DFT results

We ran r2SCAN+rVV10 on a Sb_Pd center in C11b Ti2Pd (1 in every 9 substituted) and found that its DOS within ~0.4 eV of EF is 0.767 states/eV per atom. When the (001) surface of NaFeGe2O6 [C2/c] (7.9 Å film) is calculated with r²SCAN (remark: not the ground state; doubtful: the gap is so narrow that the bands may be crossed or inverted), the calculated band gap Eg is 0.09 eV. We ran AM05 on a neutral Au vacancy (site 2 of 3) in Au6Si [P4/mmm] (28-atom cell, Si-rich) (remark: doubtful: it includes the strain energy of another functional's geometry) and found that its E_form is 1.08 eV. We ran PBEsol on the (001) surface of Bi1 Gd1 O4 [P2_1/c] (11.6-Å-thick slab) and found that its mean NN distance is 2.110 Å, its vertical distance between the film's topmost and bottommost nuclei is 10.47 Å and its smallest interatomic separation is 2.026 Å.